Formula & Symmetry & System & Functional & Result \\
\hline
WSiC₂ & P3m1, #156 & - & MACE-MPA-0 (machine-learned potential) & V/N 11.4 Å^3/atom \\
SnPbGe₂ & R3m, #160 & +0.5% uniaxial strain along [0001] & DFT-PBE & lattice parameter a 4.462 angstrom; unit cell dimension c 21.99 angstrom; ρ 6.192 g/cc; average nearest-neighbour interatomic distance 2.717 angstrom; distance from lead to the closest atom in its first coordination shell 2.754 angstrom; d_max from Pb to its first coordination shell 2.785 angstrom \\